rock-salt cadmium oxide; DFT (r2SCAN); ρ_calc: 8.088 g cm⁻³; mean distance to the closest neighbouring atom: 2.362 Å; a-axis lattice constant: 4.724 Å; minimum Cd–neighbor distance d_min: 2.362 Å [observed: density 8150 kg/m³ (cubic, 298 K), a = 4.695 Å (298 K)]
L12 CrNi3 (Pm-3m), ε_[001] = +2%, uniaxial; hybrid DFT (HSE06) (remark: doubtful); lowest ω_opt(Γ) (< 0 if imaginary): 201.2 cm^-1
SnPtS2Se2 (P-3m1), -1% biaxial strain in the (0001) plane; r²SCAN+D3(BJ); out-of-plane strain ε⊥ for the (0001) orientation: 1.387 %
BaZnS2O8 (R-3); DFT (r2SCAN); volume per atom: 12.7 Å3/atom
TaNbGe (Fmmm); DFT (LDA); volume per atom: 16.2 Å3/atom
TlSbTeO6 (P312), +2% biaxial strain in the (0001) plane, other dimensions held; LMBJ; calculated smallest valence-to-conduction band gap at the same k-point: 2.746 eV
Mg4TeSe3 (Pm-3m); DFT (PBEsol); ω_max(Γ) of the simulation cell: 274.6 cm^-1; energy relative to the composition-weighted average of MgSe and MgTe in their Fm-3m forms: 42.73 meV per atom
HfZr4Au (P4/mmm); DFT (r2SCAN); mean density of states in a window of roughly ±0.4 eV centred on EF: 1.058 states/eV per atom; ω_max(Γ) of the simulation cell: 204.8 cm^-1
Ti2HgCl4 (C2/m), at a pressure of 2 GPa; HISS+SOC; calculated band gap: 0.43 eV
LaZrPO6 (P312); MACE-MPA-0 (machine-learned potential); volume per atom: 13.0 Å3/atom
NaAgC2 (P4/mmm); DFT (PBEsol); formation energy per atom: 0.48 eV per atom
Mg2TiZn6 (P6/mmm); SevenNet-l3i5 (machine-learned potential) (remark: without LO-TO splitting); highest-frequency Γ mode without LO–TO splitting: 200 cm^-1
InGa2Al2P5 (I-4m2); DFT (r2SCAN); formation energy per atom: -0.57 eV per atom
A15 Ti3Ir, (001) biaxial strain, ε = +1.2%; SevenNet-l3i5 (machine-learned potential); lowest ω_opt(Γ) (< 0 if imaginary): 85.76 cm^-1
PbSi4C5 (Imm2); DFT (PBEsol); lowest ω_opt(Γ) (< 0 if imaginary): 119.1 cm^-1
InGa5Se5S (Cm); DFT (LDA) (remark: doubtful: it includes the strain energy of another functional's geometry); formation energy per atom: -0.56 eV per atom
BeZn3TeS3 (Cm); DFT (PBEsol); polycrystalline longitudinal sound velocity: 5.179 km/s; transverse elastic wave velocity in the polycrystal: 2.830 km/s; Debye temperature from elastic constants: 347.9 K
Ta3Mo2 (R-3m); EAM (force field) (remark: without LO-TO splitting); highest-frequency Γ mode without LO–TO splitting: 219 cm^-1
HgGa4P4S (R3m); DFT (PBEsol); volume per atom: 20.9 Å3/atom
In2AlNSb2 (I-4m2); PET-OMAD-S (machine-learned potential) (remark: without LO-TO splitting); highest-frequency Γ mode without LO–TO splitting: 378 cm^-1
In6LuScO2 (Fm-3m); MACE-MPA-0 (machine-learned potential); lowest ω_opt(Γ) (< 0 if imaginary): -232.1 cm^-1
Zn2Al (I4/mmm); SevenNet-0 (machine-learned potential) (remark: doubtful: it relaxed to a cell whose proportions differ from the given one's by over 8%); lowest ω_opt(Γ) (< 0 if imaginary): 101.0 cm^-1
AgSnSb (F-43m), ε_[001] = +1.5%, uniaxial; PBEsol+D3(BJ) (remark: doubtful); lowest ω_opt(Γ) (< 0 if imaginary): 77.95 cm^-1
Co4P4SeS3 (R3); MACE-MPA-0+D3(BJ) (machine-learned potential); volume per atom: 13.4 Å3/atom
Rb4HgP2 (R-3m); PBEsol+D3(BJ) (remark: without LO-TO splitting); highest-frequency Γ mode without LO–TO splitting: 356 cm^-1
La2Rh3Al (R-3m); DFT (r2SCAN); ρ0λ along c: 17.71 10⁻¹⁶ Ω m²
Pb2TeCl2 (P-3m1); DFT (r2SCAN); volume per atom: 31.7 Å3/atom
zinc-blende SiGe (F-43m), shear strain of +3% between the [001] and [110] directions; DFT (r2SCAN); mean distance to the closest neighbouring atom: 2.384 Å; minimum first-shell distance around Si: 2.384 Å; d_max from Si to its first coordination shell: 2.418 Å
antiperovskite Lu3AlC; DFT (LDA); formation energy per atom: -0.47 eV per atom
Ta8MnMo (P-1); hybrid DFT (HSE06); calculated band gap: 0.00 eV
ZrW3B4 (Pmm2); DFT (PBEsol); volume per atom: 10.9 Å3/atom
Mn4ZnGa3Ge4 (Amm2); DFT (r2SCAN); volume per atom: 15.9 Å3/atom